| crystal | symmetry | system | method | remark | result |
|---|---|---|---|---|---|
| erbium-doped Hf$_{0.5}$Zr$_{0.5}$O$_2$ in the polar Pca2_1 phase, Er on 18.8% of cation sites with compensating V_O on 4.69% of O sites | - | fully relaxed, single Hf$_{13}$Zr$_{13}$Er$_6$O$_{61}$ SQS | DFT-LDA | not checked against measurements; the polar phase is strongly distorted; a more distorted form of the stress-free polar phase is lower | Hill bulk modulus 202 GPa; Hill shear modulus 87 GPa |
| a-In–Ga–Zn–O with cation ratio In:Ga:Zn = 10:1:1 | - | hydroxyl's H at an O vacancy holding two H (charge +2) | r2SCAN meta-GGA | such values missed their lab check, which had only other elements; a learned potential made the glass | size of the quadrupole coupling C_Q of ²H (mean over 4 sites) 0.232 MHz; size of the quadrupole coupling C_Q of ²H (lowest of 4 sites) 0.127 MHz; size of the quadrupole coupling C_Q of ²H (highest of 4 sites) 0.301 MHz; scatter (1σ) of the size of the quadrupole coupling C_Q of ²H (over 4 sites) 0.082 MHz |
| TiO$_2$ (rutile, P4₂/mnm, clean (110) surface) | - | reaction Ti(acac)* + Hacac(g) → Ti(acac)2* + H* (on O) at a top Ti atom (originally bonded to 5 O), in-plane supercell area: 1.15 nm2 | r2SCAN+rVV10 | not checked against measurements; a state may be metastable; crowded by its periodic images; sensitive to the slab's thickness | reaction energy of the ligand's uptake -0.34 eV |
| wurtzite ZnO | P63mc | C on O's site, charge 0, spin 1, about C1 symmetry, nucleus: Zn with 3 O at 1.96 to 1.98 Å and 1 C at 2.05 Å, 2.05 Å from the atom with the most spin | PBEsol on HSE06 geometries | the isotropic part lacks core polarization | isotropic ⁶⁷Zn hyperfine coupling a 20.9 MHz; axial ⁶⁷Zn hyperfine coupling b (A∥ = a + 2b) 5.28 MHz |
| a-In–Ga–Zn–O with cation ratio In:Ga:Zn = 1:1:4 | - | O atom (bonded to 1 In and 3 Zn; 2.84 Å from the defect) at interstitial H (charge +1; as a hydroxyl; nearest metals Zn at 2.5 Å, Zn at 2.5 Å, In at 2.6 Å, Zn at 2.7 Å and In at 2.7 Å) | r2SCAN meta-GGA | such values missed their lab check; a learned potential made the glass; includes a lasting rearrangement of the glass; the sign means little, as η is near 1 | quadrupole coupling C_Q of ¹⁷O -2.86 MHz; field-gradient asymmetry η 0.98 |
| magnesium-doped wurtzite ZnO (66.7% of cation sites) | - | σ = 0, Mg$_{32}$Zn$_{16}$O$_{48}$ SQS (one configuration), homogeneous P reversal, wurtzite → h-BN-like → inverted wurtzite | HSE06 on r2SCAN+rVV10 geometries | not checked against measurements; the path passes a structure below both polar states | switching barrier 27.5 meV per formula unit |
| the aqueous equilibrium [GeF3(OH)2]⁻ + H2O ⇌ [GeF3(OH)3]²⁻ + H⁺ | - | - | r2SCAN-D4/SMD//B3LYP-D4 with 12 explicit outer waters | the same calculation in ωB97M-V/SMD missed its lab check; the method's mean absolute error on like measurements is 2.6 log units | pKa at 25 °C 4.1 |
| Br atom loss from gas-phase PtBr(CO)$_2$⁻ to give Pt(CO)$_2$⁻ | - | - | ωB97M-V//ωB97X-D3(BJ) | not checked against measurements | dissociation energy at 0 K 3.86 eV |
| Si(111) capped by a monolayer of H, one on each topmost Si | - | etch step (*Si)SiH2(OH) + HF(g) → *SiH + SiH2F(OH)(g) (HF breaking the last Si-Si back bond), in-plane supercell area: 1.15 nm2 | transition-state theory on ωB97M-V//r2SCAN+rVV10 with a CCSD(T) cluster correction | r2SCAN+rVV10 missed its lab check on barriers | log10 of the rate of crossing the barrier in s⁻¹ (from the gas at 1 Torr, per free site, 25 °C) -20.8; log10 of the rate of crossing the barrier in s⁻¹ (from the gas at 1 Torr, per free site, 250 °C) -10.8; log10 of the rate of crossing the barrier in s⁻¹ (from the gas at 1 Torr, per free site, 600 °C) -5.4; log10 of the rate constant of crossing the barrier in s⁻¹ (from the adsorbed state, 25 °C) -16.8; log10 of the rate constant of crossing the barrier in s⁻¹ (from the adsorbed state, 250 °C) -4.5; log10 of the rate constant of crossing the barrier in s⁻¹ (from the adsorbed state, 600 °C) 2.1 |
| C15 Be$_2$Ta | - | r2SCAN-relaxed structure | r2SCAN + spin-orbit coupling + Boltzmann transport with a constant relaxation time | the same calculation in r2SCAN missed its lab check on Hall coefficients for a constant mean free path; the mean Hall coefficient's sign depends on the scattering that is assumed | ordinary weak-field Hall coefficient at 295 K (negative if electron-like) -0.193 ×10⁻¹⁰ m³/C |
| amorphous InGaZnO4 of low density (4.75 g/cm³) | - | O atom (bonded to 2 Ga and 1 Zn at 1.85 to 2.04 Å), defect-free, quenched sample 1 | LAK on r2SCAN geometries | such values missed their lab check; a learned potential made the glass | quadrupole coupling C_Q of ¹⁷O 4.01 MHz |
| the aqueous cleavage of the Sn-O bond of Sn(OH)3-OSn(OH)3 (a cluster model of SnO2) by acid hydrolysis with H3O⁺ | - | 3 further explicit waters, etchant at 1 mol/L, hydrolysis | LC-ωPBE-D3(BJ)/SMD//B3LYP-D4 | this method missed its lab check; the metal has fewer neighbors than in many solids, so may react far more easily than its film; the metal may hold too few waters; ωB97M-V's barriers on metals are below measured ones; forms with a further bridge, which can be much lower, were left out | Gibbs energy barrier at 25 °C (largest rise from the reactants or any minimum reached first) 48.4 kJ/mol; log10 of the Eyring rate per bond in s⁻¹ (25 °C, 1 mol/L of etchant) 4.3 |